Simulation summary

- Al₅NiHf [P4/mmm], Ti-on-Hf substitution (Ti_Hf), 1-in-4 replacement: r2SCAN meta-GGA substitution energy 0.08 eV
- ordered Ba₂.₅Ca₀.₅Mg₂ [P4/mmm], In-on-Mg substitution (In_Mg) (site 2 of 2), 1-in-16 replacement: BEEF-vdW (remark: doubtful: it includes the strain energy of another functional's geometry) substitution energy -0.85 eV
- MgCN₂ [R3̄m], Sn-on-Mg substitution (Sn_Mg), 1-in-8 replacement: PET-MAD-S 1.6 (machine-learned potential) substitution energy 4.76 eV
- ZnCd₅S₅Te [P3m1], Hg-on-Cd substitution (Hg_Cd) (site 3 of 5), 1-in-20 replacement: PET-OMat-S+D3(BJ) (machine-learned potential) substitution energy 0.99 eV
- ZnCu₄Sr₂Si₃ [C222], As-on-Si substitution (As_Si) (4-fold site), 1-in-9 replacement: r2SCAN meta-GGA substitution energy -0.64 eV
- Sr3ZnPtO6 [R-3c], Cd substituting for Zn, 1 in 4: r2SCAN meta-GGA substitution energy 0.52 eV
- FeNbB₄ [P6/mmm], Ru-on-Fe substitution (Ru_Fe), 1-in-4 replacement: HSE06 hybrid DFT (remark: doubtful: it includes the strain energy of another functional's geometry) substitution energy -0.64 eV
- rhombohedral perovskite CuLaO₃, Co-on-Cu substitution (Co_Cu), 1-in-8 replacement: HSE06 hybrid DFT (remark: doubtful: it includes the strain energy of another functional's geometry) substitution energy -6.57 eV
- AlV₄MgC₂ [P6̄m2], Pb-on-Al substitution (Pb_Al), 1-in-4 replacement: HSE06 hybrid DFT substitution energy 1.66 eV
- c-Zr₃N₄, F-on-N substitution (F_N), 1-in-16 replacement: DFT-LDA (remark: doubtful: it includes the strain energy of another functional's geometry) substitution energy -0.75 eV
- PdTa₂S₆ [C2/m], Si-on-S substitution (Si_S) (site 3 of 3), 1-in-18 replacement: HSE06+D3(BJ) substitution energy 2.99 eV
- ZrTaCo4 [F-43m], Ir substituting for Co, 1 in 16: r2SCAN meta-GGA substitution energy -0.97 eV
- NiFe₂W [P4/mmm], Co-on-Fe substitution (Co_Fe), 1-in-16 replacement: r2SCAN meta-GGA (remark: doubtful) substitution energy -0.14 eV
- NiIn5 [I4/mcm], Pb substituting for In (10-fold site), 1 in 20: r²SCAN+SOC substitution energy 0.63 eV
- RbKCuAs [P21/m], Cs substituting for Rb, 1 in 8: PET-OMAD-S (machine-learned potential) substitution energy -0.01 eV
- β-ZnP2 [P21/c], Al substituting for Zn (site 1 of 2), 1 in 8: r2SCAN meta-GGA substitution energy 0.44 eV